Calculated properties

4H-polytype SiC(0001) with every topmost Si atom bearing one OH, ordered monolayer of the aminosilane C8H21NSi (O-H* + R-SiMe2(NMe2) → O-SiMe2R* + HNMe2, R = butyl); BEEF-vdW on rev-vdW-DF2 geometries (remark: not checked against measurements; on the hexagonally stacked one of this polytype's two terraces; a small difference, which magnifies errors; at one density or more, the reference surface relaxed to a lower form); differential reaction energy per molecule from 2.44 to 3.05 molecules/nm² (negative = favorable): -0.1 eV
bare CoSi2(111), ending in a Si-Co-Si trilayer, ordered monolayer of the carboxylic acid C5H10O2 (R-COOH → RCOO* + ½ H2, R = butyl); BEEF-vdW on rev-vdW-DF2 geometries (remark: not checked against measurements; a small difference, which magnifies errors; at one density or more, includes a rearrangement of the surface); differential reaction energy per molecule from 4.10 to 5.47 molecules/nm² (negative = favorable): 1.7 eV
bare Au(111), ordered monolayer of the phosphonic acid C11H25O4P (R-PO(OH)2 → RPO3H* + ½ H2, R = 11-hydroxyundecyl); BEEF-vdW on rev-vdW-DF2 geometries (remark: not checked against measurements; without the herringbone reconstruction; a small difference, which magnifies errors); differential reaction energy per molecule from 3.43 to 3.92 molecules/nm² (negative = favorable): -0.3 eV; differential reaction energy per molecule from 3.92 to 4.58 molecules/nm² (negative = favorable): -0.8 eV
Si(111), with one OH on each top Si atom, ordered monolayer of the aminosilane C10H17NSi (O-H* + R-SiMe2(NMe2) → O-SiMe2R* + HNMe2, R = phenyl); BEEF-vdW on rev-vdW-DF2 geometries (remark: not checked against measurements; a small difference, which magnifies errors); differential reaction energy per molecule from 2.23 to 2.61 molecules/nm² (negative = favorable): 0.4 eV
bare (0001) surface of θ-TaN ending in an Ta layer, ordered monolayer of the phosphonic acid C18H39O3P (R-PO(OH)2 → RPO3H* + ½ H2, R = octadecyl); BEEF-vdW on rev-vdW-DF2 geometries (remark: not checked against measurements; the uncoated surface has a lower, rebuilt form; a small difference, which magnifies errors; at one density or more, a head's P has sunk onto the metal, so it's no plain phosphonate; at one density or more, a packing that reacted further is lower, so the layer may not last; at one density or more, a proton has passed between the heads, so the equation gives their average form); differential reaction energy per molecule from 3.36 to 3.84 molecules/nm² (negative = favorable): -5.4 eV; differential reaction energy per molecule from 3.84 to 4.48 molecules/nm² (negative = favorable): -2.1 eV
(111) face of bare platinum, ordered monolayer of the phosphonic acid C12H24F3O3P (R-PO(OH)2 → RPO3H* + ½ H2, R = 12,12,12-trifluorododecyl); optB88-vdW on rev-vdW-DF2 geometries (remark: not checked against measurements; a small difference, which magnifies errors; at one density or more, includes a rearrangement of the surface); differential reaction energy per molecule from 4.28 to 5.00 molecules/nm² (negative = favorable): -2.1 eV
(110) face of bare tungsten, ordered monolayer of the phosphonic acid C7H9O3P (R-PO(OH)2 → RPO3H* + ½ H2, R = benzyl); r2SCAN+rVV10 on rev-vdW-DF2 geometries (remark: not checked against measurements; a small difference, which magnifies errors); differential reaction energy per molecule from 3.54 to 4.04 molecules/nm² (negative = favorable): -3.5 eV; differential reaction energy per molecule from 4.04 to 4.72 molecules/nm² (negative = favorable): -2.6 eV
(0001) face of bare cobalt, ordered monolayer of the carboxylic acid C13H10O2 (R-COOH → RCOO* + ½ H2, R = biphenyl-4-yl); rev-vdW-DF2 (remark: not checked against measurements; a small difference, which magnifies errors); differential reaction energy per molecule from 3.17 to 3.81 molecules/nm² (negative = favorable): -2.3 eV; differential reaction energy per molecule from 3.81 to 4.76 molecules/nm² (negative = favorable): -1.9 eV
(110) face of bare niobium, ordered monolayer of the phosphonic acid C6H7O3P (R-PO(OH)2 → RPO3H* + ½ H2, R = phenyl); optB88-vdW on rev-vdW-DF2 geometries (remark: not checked against measurements; a small difference, which magnifies errors; at one density or more, a packing that reacted further is lower, so the layer may not last); differential reaction energy per molecule from 4.34 to 5.21 molecules/nm² (negative = favorable): -0.3 eV
adsorbate-free monoclinic HfO₂(001) surface, ordered monolayer of the thiol C11H22S (R-SH → RS* + H*, R = undec-10-enyl, H* on a surface anion); BEEF-vdW on rev-vdW-DF2 geometries (remark: not checked against measurements; the surface may rebuild to a lower form; a small difference, which magnifies errors; at one density or more, includes a rearrangement of the surface); differential reaction energy per molecule from 2.53 to 3.79 molecules/nm² (negative = favorable): -0.8 eV
(100) face of bare copper, ordered monolayer of the sulfonic acid C12H26O3S (R-SO3H → RSO3* + ½ H2, R = dodecyl); rev-vdW-DF2 (remark: not checked against measurements; a small difference, which magnifies errors); differential reaction energy per molecule from 4.51 to 5.26 molecules/nm² (negative = favorable): -1.5 eV
bare α-Al2O3(0001), ordered monolayer of the carboxylic acid C8H8O2 (R-COOH → RCOO* + H*, R = benzyl, H* on a surface anion); optB88-vdW on rev-vdW-DF2 geometries (remark: not checked against measurements; a small difference, which magnifies errors; at one density or more, includes a rearrangement of the surface); differential reaction energy per molecule from 3.41 to 5.11 molecules/nm² (negative = favorable): -2.7 eV
bare Ag(111), ordered monolayer of the alcohol C8H18O (R-OH → RO* + ½ H2, R = octyl); BEEF-vdW on rev-vdW-DF2 geometries (remark: not checked against measurements; a small difference, which magnifies errors); differential reaction energy per molecule from 3.97 to 4.63 molecules/nm² (negative = favorable): -0.2 eV; differential reaction energy per molecule from 4.63 to 5.56 molecules/nm² (negative = favorable): 1.4 eV
adsorbate-free monoclinic ZrO₂(-111) surface, ordered monolayer of the alcohol C10H5F17O (R-OH → RO* + H*, R = 1H,1H,2H,2H-perfluorodecyl, H* on a surface anion); r2SCAN+rVV10 on rev-vdW-DF2 geometries (remark: not checked against measurements; a small difference, which magnifies errors; at one density or more, protons moved, so the layer isn't quite the equation's product); differential reaction energy per molecule from 2.25 to 3.38 molecules/nm² (negative = favorable): -1.8 eV
(111) face of bare palladium, ordered monolayer of the thiol C12H26S (R-SH → RS* + ½ H2, R = dodecyl); r2SCAN+rVV10 on rev-vdW-DF2 geometries (remark: not checked against measurements; r2SCAN+rVV10's magnetism here may be an artefact; a small difference, which magnifies errors); differential reaction energy per molecule from 3.81 to 4.36 molecules/nm² (negative = favorable): -2.0 eV; differential reaction energy per molecule from 4.36 to 5.09 molecules/nm² (negative = favorable): -1.0 eV
(111) face of bare iridium, ordered monolayer of the phosphonic acid C18H39O3P (R-PO(OH)2 → RPO3H* + ½ H2, R = octadecyl); r2SCAN+rVV10 on rev-vdW-DF2 geometries (remark: not checked against measurements; a thicker slab probably binds a little more strongly; a small difference, which magnifies errors; at one density or more, a proton has passed between the heads, so the equation gives their average form); differential reaction energy per molecule from 3.93 to 4.49 molecules/nm² (negative = favorable): -1.7 eV; differential reaction energy per molecule from 4.49 to 5.24 molecules/nm² (negative = favorable): -2.8 eV
bare β-Ga₂O₃(010), ordered monolayer of C6H6O (R-OH → RO* + H*, R = phenyl, H* on a surface anion); rev-vdW-DF2 (remark: not checked against measurements; the uncoated surface has a lower, rebuilt form; a small difference, which magnifies errors; at one density or more, includes a rearrangement of the surface); differential reaction energy per molecule from 1.46 to 2.91 molecules/nm² (negative = favorable): -1.9 eV
clean wurtzite ZnO(10-10), ordered monolayer of the amine C4H11N (R-NH2 → RNH2*, R = butyl); optB88-vdW on rev-vdW-DF2 geometries (remark: not checked against measurements; a small difference, which magnifies errors); differential reaction energy per molecule from 2.98 to 3.98 molecules/nm² (negative = favorable): -1.2 eV; differential reaction energy per molecule from 3.98 to 4.47 molecules/nm² (negative = favorable): -1.0 eV
bare AlN(10-10) surface, ordered monolayer of the phosphonic acid C12H27O3P (R-PO(OH)2 → RPO3H* + H*, R = dodecyl, H* on a surface anion); BEEF-vdW on rev-vdW-DF2 geometries (remark: not checked against measurements; a small difference, which magnifies errors; at one density or more, protons moved, so the layer isn't quite the equation's product); differential reaction energy per molecule from 2.59 to 3.24 molecules/nm² (negative = favorable): -7.3 eV
(111) face of bare aluminum, ordered monolayer of the amine C6H7N (R-NH2 → RNH2*, R = phenyl); r2SCAN+rVV10 on rev-vdW-DF2 geometries (remark: not checked against measurements; a thicker slab binds a little more weakly; a small difference, which magnifies errors; at one density or more, not every molecule is bonded to the surface); differential reaction energy per molecule from 3.63 to 4.15 molecules/nm² (negative = favorable): -1.4 eV; differential reaction energy per molecule from 4.15 to 4.84 molecules/nm² (negative = favorable): -0.5 eV
(0001) face of bare rhenium, ordered monolayer of the carboxylic acid C9H18O2 (R-COOH → RCOO* + ½ H2, R = octyl); r2SCAN+rVV10 on rev-vdW-DF2 geometries (remark: not checked against measurements; a small difference, which magnifies errors); differential reaction energy per molecule from 3.81 to 4.36 molecules/nm² (negative = favorable): -2.2 eV; differential reaction energy per molecule from 4.36 to 5.08 molecules/nm² (negative = favorable): -2.0 eV
(110) face of bare tantalum, ordered monolayer of the thiol C6H5F9S (R-SH → RS* + ½ H2, R = 1H,1H,2H,2H-perfluorohexyl); optB88-vdW on rev-vdW-DF2 geometries (remark: not checked against measurements; a small difference, which magnifies errors); differential reaction energy per molecule from 2.61 to 3.26 molecules/nm² (negative = favorable): -3.8 eV; differential reaction energy per molecule from 3.26 to 3.72 molecules/nm² (negative = favorable): -2.3 eV
bare TiN(100), ordered monolayer of the phosphonic acid C11H26NO3P (R-PO(OH)2 → RPO3H* + ½ H2, R = 11-aminoundecyl); BEEF-vdW on rev-vdW-DF2 geometries (remark: not checked against measurements; a small difference, which magnifies errors); differential reaction energy per molecule from 3.20 to 3.74 molecules/nm² (negative = favorable): -3.5 eV; differential reaction energy per molecule from 3.74 to 4.48 molecules/nm² (negative = favorable): -3.6 eV
bare GaN(10-10) surface, ordered monolayer of the phosphonic acid C6H2F5O3P (R-PO(OH)2 → RPO3H* + H*, R = pentafluorophenyl, H* on a surface anion); optB88-vdW on rev-vdW-DF2 geometries (remark: not checked against measurements; a small difference, which magnifies errors; at one density or more, protons moved, so the layer isn't quite the equation's product); differential reaction energy per molecule from 2.43 to 3.04 molecules/nm² (negative = favorable): -6.5 eV; differential reaction energy per molecule from 3.04 to 4.06 molecules/nm² (negative = favorable): -2.1 eV
bare rutile SnO2(110), ordered monolayer of the carboxylic acid C3H6O2 (R-COOH → RCOO* + H*, R = ethyl, H* on a surface anion); optB88-vdW on rev-vdW-DF2 geometries (remark: not checked against measurements; sensitive to the slab's thickness; a small difference, which magnifies errors); differential reaction energy per molecule from 2.33 to 3.11 molecules/nm² (negative = favorable): -2.1 eV
unpassivated (110) face of rutile-structured TiO₂, ordered monolayer of the thiol C11H25NS (R-SH → RS* + H*, R = 11-aminoundecyl, H* on a surface anion); optB88-vdW on rev-vdW-DF2 geometries (remark: not checked against measurements; sensitive to the slab's thickness; a small difference, which magnifies errors; at one density or more, protons moved, so the layer isn't quite the equation's product); differential reaction energy per molecule from 2.61 to 3.49 molecules/nm² (negative = favorable): -2.2 eV
(110) face of bare molybdenum, ordered monolayer of the alcohol C8H18O (R-OH → RO* + ½ H2, R = octyl); rev-vdW-DF2 (remark: not checked against measurements; a small difference, which magnifies errors); differential reaction energy per molecule from 3.58 to 4.09 molecules/nm² (negative = favorable): -2.1 eV; differential reaction energy per molecule from 4.09 to 4.77 molecules/nm² (negative = favorable): -1.9 eV
(111) face of bare nickel, ordered monolayer of the phosphonic acid C7H9O3P (R-PO(OH)2 → RPO3H* + ½ H2, R = benzyl); rev-vdW-DF2 (remark: not checked against measurements; a small difference, which magnifies errors); differential reaction energy per molecule from 3.21 to 3.85 molecules/nm² (negative = favorable): -1.6 eV; differential reaction energy per molecule from 3.85 to 4.81 molecules/nm² (negative = favorable): -1.3 eV
bare Ti(0001), ordered monolayer of the amine C4H11N (R-NH2 → RNH2*, R = butyl); r2SCAN+rVV10 on rev-vdW-DF2 geometries (remark: not checked against measurements; r2SCAN+rVV10's magnetism here may be an artefact; a small difference, which magnifies errors; at one density or more, without spin, though the layer may be magnetic); differential reaction energy per molecule from 3.85 to 4.49 molecules/nm² (negative = favorable): -1.1 eV; differential reaction energy per molecule from 4.49 to 5.39 molecules/nm² (negative = favorable): -0.7 eV
bare RuO₂(110) surface, ordered monolayer of the carboxylic acid C5H10O2 (R-COOH → RCOO* + H*, R = butyl, H* on a surface anion); optB88-vdW on rev-vdW-DF2 geometries (remark: not checked against measurements; r2SCAN+rVV10's magnetism here may be an artefact; a small difference, which magnifies errors; at one density or more, not every molecule is bonded to the surface; at one density or more, protons moved, so the layer isn't quite the equation's product; at one density or more, without spin, though the layer may be magnetic); differential reaction energy per molecule from 3.40 to 5.10 molecules/nm² (negative = favorable): -1.1 eV
bare MgO(100) surface, ordered monolayer of the sulfonic acid C4H10O3S (R-SO3H → RSO3* + H*, R = butyl, H* on a surface anion); rev-vdW-DF2 (remark: not checked against measurements; a small difference, which magnifies errors); differential reaction energy per molecule from 3.25 to 3.79 molecules/nm² (negative = favorable): 0.1 eV; differential reaction energy per molecule from 3.79 to 4.55 molecules/nm² (negative = favorable): -3.3 eV
(111) face of bare rhodium, ordered monolayer of the carboxylic acid C13H23F3O2 (R-COOH → RCOO* + ½ H2, R = 12,12,12-trifluorododecyl); rev-vdW-DF2 (remark: not checked against measurements; a small difference, which magnifies errors); differential reaction energy per molecule from 3.22 to 4.02 molecules/nm² (negative = favorable): -2.3 eV; differential reaction energy per molecule from 4.02 to 4.60 molecules/nm² (negative = favorable): -1.2 eV